1. SiO$_{2}$ (amorphous, F coverage 4.1 nm⁻²), etch step (*O)2SiF2 + HF(g) + H2O(g) → (*O)SiF3 + *OH + H2O(g) (HF breaking the Si-O back bond, with H2O as the proton's relay), fourfold-coordinated Si, initially 1.56/1.58 Å from its F neighbors and 1.60/1.61 Å from its O neighbors, 1.61 Å bond dissociates, 1.45 nm² simulation cell: HSE06-D3(BJ)//r2SCAN+rVV10 (remark: one edge is a state of the slab's back; one patch of a glass that a learned potential made; one site of one small amorphous model; the surface is metastable, as it has a lower form) theoretical thin-slab bandgap (before the etch step, surface states included) 7.63 eV, slab valence band maximum (VBM) including surface states, relative to vacuum, before reaction -9.82 eV, lowest unoccupied level of the slab relative to the vacuum level before reaction -2.19 eV, theoretical post-step slab gap (thin slab, incl. surface states, free of gaseous products) 7.63 eV, position of the slab's highest occupied electronic level after the step and loss of any gaseous product (vacuum level set to zero) -9.72 eV, vacuum-aligned lowest unoccupied level of the product slab, free of gaseous products -2.09 eV